DFT results

CsSbO3 in #148
functional: r²SCAN
magnetization M: 0.00 Bohr magnetons per atom

Fe3W2Si in #194
functional: r²SCAN
magnetization M: 1.22 Bohr magnetons per atom

MoInAuS4 in #14
functional: r2SCAN+rVV10
magnetization M: 0.00 Bohr magnetons per atom

ZnSi2O5 in Cmme
functional: r²SCAN
magnetization M: 0.00 Bohr magnetons per atom